Computed values

Compound; Symmetry; Theory; Formation energy [eV per atom]
Sn2Zr2CGe3; R3m; PET-OMat-S (machine-learned potential); 0.23